Computed values

Crystal & Case & Method & Remark & Zinc-67 quadrupolar coupling C_Q [MHz] & η (EFG) \\
\hline
low-density non-crystalline InGaZnO$_4$ (mass density 5.24 g/cm³) & Zn atom (bonded to 4 O at 1.93 to 2.03 Å) (the lower in coupling of 2 such), melt-quench model no. 5, without defects & r2SCAN & such values missed their lab check; a learned potential made the glass & -19.7 & 0.51 \\